Crystal	Space group	System	Theory	Remark	Equilibrium activation energy for diffusion by the Zr vacancy mechanism, relative to its most stable site (Zr-rich limit) [eV]	Q (V_Zr mechanism, equilibrium, B-rich, from the most stable site) [eV]
zirconium boride (ZrB2)	P6/mmm, hexagonal	Au impurity, chemical-potential range limited by precipitation of the pure elements or by vacancies forming spontaneously, without other compounds as competing phases	PBEsol on r2SCAN geometries	the same calculation in r2SCAN missed its lab check; may not be converged with the cell's size; this route is in doubt	13.45	6.80